DFT results

| crystal | symmetry | case | theory | remark | result |
|---|---|---|---|---|---|
| intermetallic Li₃Ag₃Sn₂ | R3m | +1% uniaxial strain along [1-100] | r²SCAN | - | c-axis lattice parameter 22.79 Å; mass per unit volume 6.802 g/cm^3; average nearest-neighbor distance 2.812 Å; min. Sn–1NN distance 2.798 Å; maximum first-shell bond length around tin 3.405 Å; average transverse strain -0.544 % |
| Cd5 Se1 Te4 | I-4 | - | GLLB-SC | - | m_h* (harmonic average over directions) 0.206 m_0 |
| zinc silicon nitride | R3m | -0.8% biaxial strain in the (0001) plane | PBE+D3(BJ) | - | volume 10.4 Å³ per atom |
| Ge1 Mg2 O6 Sn1 | R3 | - | PBEsol | without LO-TO splitting | highest phonon wavenumber at q = 0 (without LO–TO splitting) 693 1/cm |
| CsRbO | F-43m | -1.5% biaxial strain in the (001) plane | PBEsol | - | static dielectric constant 12.1 |
| indium gallium aluminum antimonide InGaAl₂Sb₄ | P-4m2 | - | r²SCAN | - | E_f -0.24 eV/atom |
| Zn2HfSnN4 | Pc | +1.5% uniaxial strain along [010] | PBE | - | calculated E_g 1.20 eV |
| calcium magnesium telluride CaMgTe₂ | P3m1 | +1.2% biaxial strain in the (0001) plane | PBEsol | without LO-TO splitting | highest phonon wavenumber at q = 0 (without LO–TO splitting) 239 1/cm |
| CsCl-type MgPd | Pm-3m | - | PET-MAD-S 1.6 (machine-learned potential) | - | Hill-averaged shear modulus G_H 30.72 GPa; Hill-averaged Young's modulus 82.91 GPa; second-order elastic constant C11 106.3 GPa; second-order elastic constant C12 84.67 GPa; second-order elastic constant C44 59.67 GPa; isotropic Poisson ratio (VRH) 0.350 |
| Ag1 As1 Br1 Ni1 | R3m | - | PET-OMat-S (machine-learned potential) | - | volume 20.2 Å³ per atom |
| intermetallic TaWCo₆ | P-6m2 | - | LDA | without LO-TO splitting | highest phonon wavenumber at q = 0 (without LO–TO splitting) 320 1/cm |
| potassium niobate | C2/m | - | PBEsol | - | calculated E_g 3.51 eV |
| In4 S3 Te1 | - | sheet, +1% biaxial strain in its plane | PW91 | doubtful | conduction band minimum below the vacuum level 3.96 eV |
| intermetallic FeCo₂ | R3m | +3% biaxial strain in the (10-10) plane | PBEsol | - | volume 11.4 Å³ per atom |
| InAlO3 | Cm | -2.25% uniaxial strain along [001] | r²SCAN | doubtful | m_h* (harmonic average over directions) 3.006 m_0 |
| As1 K4 P1 Zn1 | R3m | +1.5% uniaxial strain along [11-20] | r²SCAN | - | energy difference ΔE with respect to the unstrained lattice 0.625 meV atom⁻¹; uniaxial tensile stress (negative in compression) 0.415 GPa |
| yttrium scandium indium nitride Y₆ScInN₈ | C2/m | +1.5% uniaxial strain along [100] | r²SCAN | - | electron effective mass 0.29 m_0 |
| Ge1 Sc4 Te7 | P-3m1 | - | rev-vdW-DF2 | - | E_f -1.00 eV/atom |
| intermetallic Pt₃Cd₄ | C2/m | - | PBE | - | volume 21.1 Å³ per atom |
| O4 Si1 Sn1 | Cmmm | -0.8% uniaxial strain along [100] | PBEsol | without LO-TO splitting | highest phonon wavenumber at q = 0 (without LO–TO splitting) 834 1/cm |
| HfZrC2 | P4/mmm | - | MACE-MPA-0 (machine-learned potential) | - | bulk elastic modulus 280 GPa |
| tungsten ditelluride | - | sheet, -1% biaxial strain in its plane | HSEsol | doubtful: the step to a band edge, which was taken from another method's bands, may not hold here | calculated lowest direct bandgap 1.883 eV |
| tin hafnium oxide SnHfO₄ | Cmmm | - | PBE | - | lowest zone-centre optic mode frequency (negative when imaginary) 117.2 1/cm; average electronic part of the relative permittivity 4.526 |
| BeTe3 | P-421m | - | PBEsol | without LO-TO splitting | highest phonon wavenumber at q = 0 (without LO–TO splitting) 334 1/cm |
| Nb2 S1 Se7 W2 | Pm | +2% biaxial strain in the (001) plane, other dimensions held | PBE | - | near-Fermi-level density of states (DOS, window half-width ≈ 0.4 eV) 0.443 states/eV per atom |
| barium lead zirconium oxide BaPbZr₂O₆ | Cm | - | MACE-MPA-0+D3(BJ) (machine-learned potential) | doubtful | volume 15.1 Å³ per atom |
| Cd1 H2 O4 Si1 | Pm | - | mBJ | - | calculated lowest direct bandgap 4.540 eV |
| rubidium nickel telluride Rb₂NiTe₂ | Immm | -2% uniaxial strain along [010] | r2SCAN+rVV10 | - | volume 32.7 Å³ per atom |
| La2NiGeO6 | P4/mmm | - | PET-OMat-S (machine-learned potential) | - | volume 11.9 Å³ per atom |
| intermetallic NiAl₅ | R-3c | - | PBEsol | - | volume 14.7 Å³ per atom |
| zirconium germanate | I-4m2 | - | rigid-ion Morse (force field) | doubtful: it relaxed to a cell whose proportions differ from the given one's by over 8% | Hill-averaged shear modulus G_H 82.69 GPa; Hill-averaged Young's modulus 220.1 GPa; second-order elastic constant C11 437.2 GPa; second-order elastic constant C12 125.3 GPa; second-order elastic constant C13 143.6 GPa; second-order elastic constant C33 285.5 GPa |
| alpha-quartz silica | - | at 6 GPa | r²SCAN | doubtful | m_h* (harmonic average over directions) 3.355 m_0 |